Calculated properties

r²SCAN+U predicts that Fe₄O₅ (Cmcm, no. 63) has a formation enthalpy of -1.54 eV per atom.
r²SCAN predicts that CaNiGeN (P4/nmm, no. 129) has a formation enthalpy of -0.74 eV per atom.
r²SCAN predicts that HfNb₂C₂ (C2/c, no. 15) has a formation enthalpy of -0.70 eV per atom.
r²SCAN+rVV10 predicts that Hg₅O₄Cl₂ (Ibam, no. 72) has a formation enthalpy of -0.57 eV per atom.